First-principles data

According to transition-state theory on r2SCAN+rVV10, the reaction CHO2* + H* → H2 + CO2* at a full inhibitor layer of HCOOH (bound by HCOOH + OH* → CHO2* + H2O; 4.5 per nm²) on a-Al2O3 slab with 7.2 surface OH per nm² (A = 1.11 nm² per cell) (remark: this method missed its lab check on layers' densities and losses; a product that is written as adsorbed lies loose; one patch of a glass that a learned potential made; other bonds change too; the initial surface has a lower form; the loss may only thin the layer; the slab has a lower form; with estimated vibrations) has a log10 of the net rate per site in s⁻¹, ignoring competing reactions (150 °C) of -10.6, a log10 of the net rate per site in s⁻¹, ignoring competing reactions (250 °C) of -6.0, a log10 of the net rate per site in s⁻¹, ignoring competing reactions (350 °C) of -2.9 and a log10 of the net rate per site in s⁻¹, ignoring competing reactions (450 °C) of -0.6.
At the transition-state theory on optB88-vdW//r2SCAN+rVV10 level, the reaction Hthd → C11H19O2* + H* (in which further bonds part too; Hthd = 2,2,6,6-tetramethyl-3,5-heptanedione (enol)) on W (110), bare (1.48 nm² slab cell, gas phase at 10 Pa) (remark: r2SCAN+rVV10 missed its lab check on sticking probabilities; other bonds change too) shows a log10 of the net rate per site in s⁻¹, ignoring competing reactions (150 °C) of 4.3, a log10 of the net rate per site in s⁻¹, ignoring competing reactions (250 °C) of 4.2, a log10 of the net rate per site in s⁻¹, ignoring competing reactions (350 °C) of 4.2 and a log10 of the net rate per site in s⁻¹, ignoring competing reactions (450 °C) of 4.2.
According to transition-state theory on ωB97M-V//r2SCAN+rVV10, the reaction O-H* + Al(iBu)3 → O-Al(iBu)2* + isobutane (Al(iBu)3 = triisobutylaluminium) on methylated amorphous SiO2 (a model of SiOCH), with 2.8 Si-CH3 and 1.4 OH per nm² (1.45 nm² cell, gas at 10 Pa) (remark: r2SCAN+rVV10 missed its lab check on sticking probabilities; crowded by its periodic images; one patch of a glass that a learned potential made; the slab may have a lower form) has a log10 of the net rate per site in s⁻¹, ignoring competing reactions (150 °C) of 4.3, a log10 of the net rate per site in s⁻¹, ignoring competing reactions (250 °C) of 4.2, a log10 of the net rate per site in s⁻¹, ignoring competing reactions (350 °C) of 4.1 and a log10 of the net rate per site in s⁻¹, ignoring competing reactions (450 °C) of 3.6.
At the transition-state theory on r2SCAN+rVV10 level, the reaction HfCp(NMe2)3 → Hf(C5H5)(NMe2)2* + NMe2* (HfCp(NMe2)3 = (cyclopentadienyl)tris(dimethylamido)hafnium) at a full inhibitor layer of CF3COOH (bound by CF3COOH → C2O2F3* + ½ H2; 6.3 per nm²) on Ru (0001), bare (1.57 nm² slab cell, gas phase at 10 Pa) (remark: not checked against measurements; a surface atom is drawn up, over an unknown barrier; from a constrained structure, not a true saddle; its electronic state is in doubt; the adsorbed precursor is ionized, so this holds only at about one per cell; the final products' energy is unknown; the top may be a constrained point on the way into the layer; with estimated vibrations) shows a log10 of the net rate per site in s⁻¹, ignoring competing reactions (150 °C) of -72.7, a log10 of the net rate per site in s⁻¹, ignoring competing reactions (250 °C) of -60.1 and a log10 of the net rate per site in s⁻¹, ignoring competing reactions (350 °C) of -51.6.
According to transition-state theory on r2SCAN+rVV10, the reaction O-H* + Hf(MeCp)2Me2 → O-Hf(MeCp)Me2* + MeCpH (Hf(MeCp)2Me2 = dimethylbis(methylcyclopentadienyl)hafnium) on OH- and NH-terminated β-Si3N4(0001) (6.0 OH/nm², 6.0 NH/nm²) (1.50 nm² slab cell, gas phase at 10 Pa) (remark: this method missed its lab check on sticking probabilities; a lower path may exist; the slab has a lower form; with estimated vibrations) has a log10 of the net rate per site in s⁻¹, ignoring competing reactions (150 °C) of -13.5, a log10 of the net rate per site in s⁻¹, ignoring competing reactions (250 °C) of -11.2, a log10 of the net rate per site in s⁻¹, ignoring competing reactions (350 °C) of -9.7 and a log10 of the net rate per site in s⁻¹, ignoring competing reactions (450 °C) of -8.6.
At the transition-state theory on ωB97M-V//r2SCAN+rVV10 level, the reaction Hf(NMe2)4 → HfC8H24N4(H)* (in which the surface's O-H bond parts, with what it took from the surface in brackets; Hf(NMe2)4 = tetrakis(dimethylamido)hafnium) at a full inhibitor layer of ethanol (bound by EtOH + OH* → C2H5O* + H2O; 5.9 per nm²), less one molecule per cell, on a-HfO2 slab with 6.7 surface OH per nm² (1.19 nm² slab cell, gas phase at 10 Pa) (remark: not checked against measurements; a product has no bond to the surface, and might desorb; one patch of a glass that a learned potential made; the product can fall back, so it assumes a further step that takes 1 s; with estimated vibrations) shows a log10 of the net rate per site in s⁻¹, ignoring competing reactions (150 °C) of -19.7, a log10 of the net rate per site in s⁻¹, ignoring competing reactions (250 °C) of -19.9 and a log10 of the net rate per site in s⁻¹, ignoring competing reactions (350 °C) of -20.1.
According to transition-state theory on rev-vdW-DF2//r2SCAN+rVV10, the reaction Mo(PhEt)2 → Mo(PhEt)* + PhEt* (Mo(PhEt)2 = bis(ethylbenzene)molybdenum) at a full inhibitor layer of 3-hexyne (bound by hexyne → C6H9* + ½ H2; 3.3 per nm²) on Mo (110), bare (1.54 nm² slab cell, gas phase at 10 Pa) (remark: not checked against measurements; a structure isn't fully relaxed; a surface atom is drawn up, over an unknown barrier; from a constrained structure, not a true saddle; its electronic state is in doubt; the final products' energy is unknown; the inhibitors move aside, over an unknown barrier; with estimated vibrations) has a log10 of the net rate per site in s⁻¹, ignoring competing reactions (150 °C) of -96.2, a log10 of the net rate per site in s⁻¹, ignoring competing reactions (250 °C) of -78.0 and a log10 of the net rate per site in s⁻¹, ignoring competing reactions (350 °C) of -65.6.
At the transition-state theory on r2SCAN+rVV10 level, the reaction Mo(CO)5* + H2 → Mo(CO)4(H2)* + CO on Si(100)-(2×1), with one H on each dimer atom, carrying the product of Mo(CO)6 → Mo(CO)5* + CO (1.18 nm² slab cell, gas phase at 10 Pa) (remark: not checked against measurements; a lower path may exist; the ligand could probably leave far faster unaided) shows a log10 of the net rate per site in s⁻¹, ignoring competing reactions (150 °C) of -13.2, a log10 of the net rate per site in s⁻¹, ignoring competing reactions (250 °C) of -9.7, a log10 of the net rate per site in s⁻¹, ignoring competing reactions (350 °C) of -7.3 and a log10 of the net rate per site in s⁻¹, ignoring competing reactions (450 °C) of -5.6.